Calculated properties

rock-salt YSb by DFT-r2SCAN → ρ 5.85 g/cc, E$_{hull}$ (compound itself excluded from the hull) -307 meV per atom, energy of cohesion 4.73 eV/atom, D(E$_F$) 0.11 per eV per atom; vs experiment: density = 5.97 g/cm³ (cubic), cohesive energy = 911 kJ/mol (heats of formation)
Cr$_3$N$_2$H (#166) by DFT-PBE → ρ 6.65 g/cc, E$_{hull}$ (compound itself excluded from the hull) 42 meV per atom, energy of cohesion 4.55 eV/atom, D(E$_F$) 0.72 per eV per atom
Y$_4$CdSi$_3$O$_{13}$ (#173) by DFT-r2SCAN → ρ 4.95 g/cc, energy of cohesion 6.62 eV/atom
Dy3NiAl3Si2 (P-62m) by DFT-PBE → ρ 6.68 g/cc, E$_{hull}$ (compound itself excluded from the hull) -22 meV per atom, D(E$_F$) 0.43 per eV per atom
ilmenite NiTiO$_3$ by r2SCAN+rVV10 → ρ 5.17 g/cc, E$_{hull}$ (compound itself excluded from the hull) -13 meV per atom, energy of cohesion 6.20 eV/atom; vs experiment: density = 5 g/cm³ (hexagonal, 298 K)
Co4I3Br3Cl2 (P2) by r2SCAN+U+rVV10 → ρ 4.14 g/cc, E$_{hull}$ (compound itself excluded from the hull) 48 meV per atom
Ca$_2$PtZn (#31) by DFT-r2SCAN → ρ 5.82 g/cc, E$_{hull}$ (compound itself excluded from the hull) 3 meV per atom, energy of cohesion 3.54 eV/atom, D(E$_F$) 0.51 per eV per atom
Na(HF)$_2$F·H$_2$O (#2) by r2SCAN+rVV10 → ρ 2.03 g/cc, E$_{hull}$ (compound itself excluded from the hull) 23 meV per atom, energy of cohesion 3.58 eV/atom
LaScSi (#139) by DFT-r2SCAN → ρ 4.56 g/cc, energy of cohesion 4.91 eV/atom, D(E$_F$) 0.55 per eV per atom
MgZnS$_2$ (#122) by DFT-PBE → ρ 2.95 g/cc, E$_{hull}$ (compound itself excluded from the hull) 16 meV per atom, energy of cohesion 3.30 eV/atom
MnFe4S7 (C2) by DFT-r2SCAN → ρ 3.28 g/cc, E$_{hull}$ (compound itself excluded from the hull) 54 meV per atom, energy of cohesion 4.13 eV/atom
Sr$_2$GeTcO$_6$ (#65) by r2SCAN+rVV10 → ρ 6.30 g/cc, E$_{hull}$ (compound itself excluded from the hull) 35 meV per atom, energy of cohesion 5.66 eV/atom